Simulation summary

TaNb₁₁Si₁₁B [Imm2], (231) facet; r²SCAN; surface energy 1.50 J/m^2